First-principles data

Lu2AlGaC2 (space group Pm) | r2SCAN | transverse speed of sound in a polycrystal: 3.253 km/s | elastic Debye temperature: 431.8 K
Mg8Si3GeO16 (space group Pm) | rigid-ion Morse (force field) | transverse speed of sound in a polycrystal: 4.152 km/s | elastic Debye temperature: 625.2 K
Fe2Co4Ni3Pd (space group P1) | PET-OMat-S (machine-learned potential) | transverse speed of sound in a polycrystal: 2.841 km/s | elastic Debye temperature: 418.7 K
La2Y4LiAg5 (space group I4/mmm) | PET-OMat-S (machine-learned potential) | transverse speed of sound in a polycrystal: 1.730 km/s | elastic Debye temperature: 196.1 K
Rh2Cs2SeS3 (space group Cm) | PBEsol | transverse speed of sound in a polycrystal: 2.453 km/s | elastic Debye temperature: 288.9 K
AgCu3Zn4 (space group R-3m) | SevenNet-0 (machine-learned potential) | transverse speed of sound in a polycrystal: 1.401 km/s | elastic Debye temperature: 196.5 K
NiPd2Pt3Co4 (space group P4/mmm) | PBEsol | transverse speed of sound in a polycrystal: 2.851 km/s | elastic Debye temperature: 404.3 K
ScInAl4N6 (space group Cm) | PET-OMAD-S (machine-learned potential) | transverse speed of sound in a polycrystal: 4.401 km/s | elastic Debye temperature: 641.9 K
Pt12CrMn3 (space group Im-3m) | LDA | transverse speed of sound in a polycrystal: 2.383 km/s | elastic Debye temperature: 328.9 K
NbTa3Ag4O12 (space group Im-3m) | PBEsol | transverse speed of sound in a polycrystal: 3.247 km/s | elastic Debye temperature: 468.5 K
Ba2Sb2AsP3 (space group P1) | MACE-MPA-0 (machine-learned potential) | transverse speed of sound in a polycrystal: 1.747 km/s | elastic Debye temperature: 188.9 K
CsAgS3 (space group C2/c) | PBEsol | transverse speed of sound in a polycrystal: 1.320 km/s | elastic Debye temperature: 146.8 K